Crystal	Space group	Method	Shear modulus G [GPa]	Young's modulus [GPa]	measured
Li₆PbZn	R-3m	r²SCAN+rVV10	18	44	-
La₂P₃Pd₆	P-62m	r²SCAN	49	130	-
AsN₃Th₃	R-3	r²SCAN+rVV10	50	131	-
AuZn₄	I4/m	r²SCAN	21	59	-
ScHf2N3	Immm	r²SCAN	186	450	-
Ca₃Ge₂MgO₈	P2₁/c	r²SCAN	44	116	-
GeLi₃Mg₅Sb₃	R3m	r²SCAN	33	78	-
zirconium tin carbide MAX phase	-	r²SCAN	87	215	Young's modulus 178 GPa (211 MAX phase)